According to DD-r²SCANH with spin-orbit coupling, AuCl [I4_1/amd] has an excess of the least direct gap over the band gap by DD-r2SCANH of 0.00 eV.
According to r2SCAN, the (112) surface of Mg2MnGa3 [Cmcm] has a work function of 3.78 eV.